Simulation summary

Within r2SCAN, the neutral H_i defect in triclinic CaCu11Si [P-1] (26-atom cell) is found to have a maximum change in position of a host atom of 0.038 Å.
V2Ru [P-3m1] was studied in PBEsol, where its bulk modulus equals 254 GPa.